First-principles data

At the HSE06 level, Li2La4AgAuO4Se4 in I-42m shows an enthalpy of mixing ΔH_mix from the P-4m2 end members LiLa2AgO2Se2 and LiLa2AuO2Se2 of -0.285 meV per atom.